{"compound": "MgZnSe2", "space_group": "P-4m2", "system": "sulfur dopant on a selenium site (S_{Se}), ordered phase of the alloy", "method": "DD-RSH-CAM", "distance from the S atom to its nearest neighbour, Se (charge +2) [Å]": 2.24, "displacement of the S atom from the lattice site (charge +2) [Å]": 1.01}